DFT results

Y2GaP (C2/m) | LDA | calculated band gap: 0.00 eV
Hf3GeO8 (I-42m) | AM05 | volume: 10.6 Å³/atom
aluminum gallium nitride (AlGa₂N₃) (Imm2, orthorhombic) | r2SCAN | shear modulus (Hill average): 118.3 GPa | Young's modulus (Hill average): 297.4 GPa | Poisson's ratio (Hill average): 0.257 | Vickers hardness (empirical estimate): 17.87 GPa | longitudinal speed of sound in a polycrystal: 8.331 km/s
Cs2MgI2Br2 (I4/mmm) | GW (G0W0 from HSE06) | calculated band gap: 5.68 eV
In4NAs2Sb (I-4) | r2SCAN (remark: without LO-TO splitting) | top optical phonon: 459 cm-1
rhombohedral lanthanum iron oxide (R-3c, rhombohedral), uniaxial [0001] strain of -3%, laterally clamped | r2SCAN | net moment: 0.94 μB/atom; vs experiment: unstrained LaFeO3 (orthorhombic perovskite, Pnma): saturation moment per atom 0.0088 μB (single crystal, in a saturating field, weak ferromagnetic moment of canted antiferromagnet)
Ru3NbN4 (Pm-3m) | vdW-DF-cx (remark: doubtful: it includes the strain energy of another functional's geometry) | energy of formation: -0.04 eV/atom
Nb₅Mo₃ intermetallic (P4/mmm, tetragonal) | MACE-MPA-0 (machine-learned potential) | elastic constant C44: 22.05 GPa | Poisson's ratio (Hill average): 0.399 | longitudinal speed of sound in a polycrystal: 5.545 km/s | transverse speed of sound in a polycrystal: 2.276 km/s | elastic Debye temperature: 297.4 K
ordered Hf₀.₅Zr₀.₅STe (P-3m1, trigonal) | r2SCAN+rVV10 | lowest optical phonon at the zone centre (negative if imaginary): 25.55 cm⁻¹
ordered Cd₀.₆Zn₀.₄S₀.₈Se₀.₂ (R3m, rhombohedral), -1.5% axial strain in the [11-20] direction | LDA | calculated band gap: 0.73 eV
Lu₂B₂O₄SeS (Cm, monoclinic) | r2SCAN (remark: without LO-TO splitting) | top optical phonon: 1510 cm-1
YLu₃Sb₂Te₂ (Cm, monoclinic) | optPBE-vdW (remark: doubtful: it includes the strain energy of another functional's geometry) | energy of formation: -1.14 eV/atom